Computed values

GGA-PBEsol predicts that CuAl in P4/mmm has a N(E) within ~0.2 eV of EF of 0.300 states/eV per atom and a mean Fermi velocity ⟨vF⟩ of 8.780 10⁵ m/s.

r2SCAN+D3(BJ) gives tetragonal Ba3SiS5 in I4/mcm a hole conductivity effective mass (directional harmonic mean) of 0.671 m₀.